Crystal  Case  Method  Remark  Result
O vacancy with added N near the amorphous Al2O3/amorphous In3GaZn2O8 interface  0.4 Å into the amorphous Al2O3 from interface 1  HSE06  one site in one model; a metastable level; this method missed its lab check  transition level above valence band of amorphous In3GaZn2O8 (+1/0) 1.67 eV; transition level above valence band of amorphous In3GaZn2O8 (0/-1) 1.39 eV
O vacancy with added H near the amorphous HfO2/amorphous In3GaZn2O8 interface  0.5 Å into the amorphous In3GaZn2O8 from interface 2  r2SCAN  one site in one model; one charge is only metastable; the glass itself may hold the carrier; the passivant doesn't stay bonded at the defect; includes a wider rearrangement of the stack; the same calculation in HSE06 missed its lab check  transition level above valence band of amorphous In3GaZn2O8 (+3/+1) 1.85 eV